Na2CuHgF6 (P2_1/c) by DFT-r2SCAN => magnetic polarization J 0.087 T
SnVO4 (Cmmm) by r2SCAN+U => magnetic polarization J 0.18 T